ωB97M-V/SMD//B3LYP-D4 with no outer waters gives aqueous C10H16N2O8 (singlet, protonated at amine N ×2 and carboxyl O ×2; ligand, in any protonation state: ethylenediaminetetraacetate) an intrinsic atomic orbital charge on the most negative donor atom of -0.73 e and an intrinsic atomic orbital charge on the most positive H of 0.439 e. r²SCAN+rVV10 predicts that atomic H adsorbed on fluorinated MgO(111), with 13.1 bridging F per nm² (1.09 adsorbates per nm²) has a shortest nonbonded distance from adsorbate H to surface Mg of 3.28 Å. harmonic transition-state theory on r²SCAN+rVV10//rev-vdW-DF2 gives Hf(NH)I* → HfNI* + H* on Hf/N-terminated HfN(100) (remark: the same calculation in rev-vdW-DF2 missed its lab check on barriers; the program warned about an electronic state; the barrier may be too low, as DFT didn't follow the whole path) a log10 of the forward rate constant in s⁻¹ (200 °C) of 2.3, a log10 of the forward rate constant in s⁻¹ (300 °C) of 4.1, a log10 of the forward rate constant in s⁻¹ (400 °C) of 5.4 and a log10 of the backward rate constant in s⁻¹ (300 °C, per site at unit coverages) of 5.5. r²SCAN predicts that an O atom (bonded to 1 Ga and 2 Zn; 3.75 Å from the defect) at an O vacancy holding two H (charge +2; as one H on metal and a hydroxyl; the missing O was bonded to 1 Ga and 2 Zn; nearest metals Ga at 1.8 Å, Zn at 2.5 Å, Zn at 2.8 Å, In at 3.1 Å and Ga at 3.7 Å) in underdense amorphous InGaZnO4 of density 4.75 g/cm³ (remark: such values missed their lab check; a learned potential made the glass) has a quadrupole coupling C_Q of ¹⁷O of 4.42 MHz and a field-gradient asymmetry η of 0.75.